With hybrid DFT (HSE06), we obtain for KBiTe₂ in #166 a volume of 37 Å³/atom.

Calculations on AgMo₃O₆(PO₄)₂ in #11 with r2SCAN+U yield a magnetic moment of 0.0 μB/atom.

With HSE06 with spin-orbit coupling, we obtain for Mg2Pb in Fm-3m a band gap by HSE06 with spin-orbit coupling of 0.00 eV and an inversion energy by HSE06 (negative if inverted) of 0.14 eV.

With DFT (r2SCAN), we obtain for Ti2TcGa in Fm-3m a density of 7.23 g/cm³, a cohesive energy of 5.15 eV/atom and a states at Fermi level of 0.43 per eV per atom.

Calculations on GdPd₆Bi in #123 with DFT (r2SCAN) yield a magnetic moment of 0.0 μB/atom.

With a test of r2SCAN's magnetic order (no splitting calculated), we obtain for LiLa2OsO6 in P21/c a mean altermagnetic splitting in HSE06 of 0.000 eV.

Calculations on CeAgAl₃ in #107 with DFT (r2SCAN) (remark: the magnetic order is undecided) yield a magnetic moment of 0.0 μB/atom.

Calculations on Co₇Pt in #123 with DFT (r2SCAN) yield a density of 10.95 g/cm³, a cohesive energy of 4.88 eV/atom and a states at Fermi level of 0.626 per eV per atom.